## TaW4MoAs6 (P3m1), +1.6% uniaxial strain along [0001]
r²SCAN results
calculated energy band gap: 0.0 eV